DFT results

* Hf₀.₅Zr₀.₅O₂ (polar orthorhombic, No. 29) doped with Ga and P on 3.12% and 3.12% of the cation sites respectively, stress-free, one quasi-random Hf15Zr15GaPO64 cell, uniform polarization reversal with the polar and spacer layers swapping roles: r2SCAN+rVV10 (remark: another path to the same state is lower) volume per cation site (TS) 35.09 Å³, calculated band gap Eg (at the transition state) 4.77 eV
* wurtzite GaN alloyed with Sr and Ge at 4.17% and 4.17% of the cation sites, respectively, stress-free, one quasi-random Ga44Sr2Ge2N48 cell: r2SCAN+rVV10 cell volume normalised by the number of cation sites 23.20 Å³, c-to-a ratio 1.627, average internal parameter u 0.3770
* Y-substituted wurtzite AlN (8.33% cation-site substitution), (0001) film at -1% biaxial strain, one quasi-random Al44Y4N48 cell, uniform polarization reversal through the layered hexagonal structure: r2SCAN+rVV10 volume per cation site (TS) 19.51 Å³, lattice parameter ratio c/a of the transition-state structure 1.463, calculated band gap Eg (at the transition state) 3.15 eV
* Al₀.₇₅Sc₀.₂₅N:Ca,O (rock salt, Ca cation fraction 4.17%, O anion fraction 4.17%), stress-free, one quasi-random Al34Sc12Ca2N46O2 cell: r2SCAN+rVV10 cell volume normalised by the number of cation sites 18.61 Å³
* (Al, W):HfO₂, antipolar orthorhombic Pbca, Al/(all cations) = 12.5%, W/(all cations) = 6.25%, stress-free, one quasi-random Hf26Al4W2O64 cell: r2SCAN+rVV10 cell volume normalised by the number of cation sites 31.97 Å³
* zinc blende ZnO with Se on 4.17% of the anion sites, stress-free, Zn48O46Se2 cell: r2SCAN+rVV10 cell volume normalised by the number of cation sites 24.03 Å³
* Ca/Ti co-substituted AlN in the layered hexagonal phase, kept flat, with cation-site fractions of 8.33% and 8.33%, respectively, clamped to the wurtzite phase's (0001) plane at 0% biaxial strain, one quasi-random Al40Ca4Ti4N48 cell: r2SCAN+rVV10 cell volume normalised by the number of cation sites 19.58 Å³, c-to-a ratio 1.406, in-plane film stress, averaged over the two in-plane directions (tensile > 0) -29.8 GPa
* HfO₂ (polar orthorhombic, No. 29) doped with Ba and Nb on 3.12% and 6.25% of the cation sites respectively, stress-free, one quasi-random Hf29Nb2BaO64 cell, uniform polarization reversal with oxygen crossing the cation planes, through Pbcm: r2SCAN+rVV10 volume per cation site (TS) 32.88 Å³, calculated band gap Eg (at the transition state) 3.46 eV
* In-substituted wurtzite GaN (16.7% cation-site substitution), (0001) film at +3% biaxial strain, one quasi-random Ga40In8N48 cell, lowest unconstrained path found for polarization reversal in 48 formula units: r2SCAN+rVV10 volume per cation site (TS) 25.16 Å³, lattice parameter ratio c/a of the transition-state structure 1.568, calculated band gap Eg (at the transition state) 1.44 eV
* Hf₀.₅Zr₀.₅O₂ (polar orthorhombic, No. 29) doped with La on 3.12% of cation sites and F on 1.56% of anion sites, stress-free, one quasi-random Zr16Hf15LaO63F cell, uniform polarization reversal with oxygen crossing the cation planes, through Pbcm: r2SCAN+rVV10 volume per cation site (TS) 33.14 Å³, calculated band gap Eg (at the transition state) 4.57 eV
* Pca2₁ HfO₂:N (3.12% anion-site substitution, 1.56% of O sites vacant for charge compensation), (111) film at 0% biaxial strain, Hf32O61N2 cell, lowest unconstrained path found for polarization reversal in 32 formula units: r2SCAN+rVV10 volume per cation site (TS) 33.19 Å³, calculated band gap Eg (at the transition state) 3.84 eV
* Li/Sc co-substituted ZnO in the layered hexagonal phase, kept flat, with cation-site fractions of 16.7% and 16.7%, respectively, stress-free, one quasi-random Zn32Li8Sc8O48 cell: r2SCAN+rVV10 cell volume normalised by the number of cation sites 22.67 Å³, c-to-a ratio 1.272